L21 Co2MnGe (111) grown on hexagonal Ru (0001)
functional: r²SCAN+rVV10
work of separation: 4.86 J/m²
shortest distance across: 2.46 Å
contact potential: -0.927 eV

orthorhombic InVO4 (010) grown on tetragonal Ba2ZnN2 (110)
functional: r²SCAN+rVV10
work of separation: 1.09 J/m²
shortest distance across: 2.66 Å
interface dipole: 4.29 eV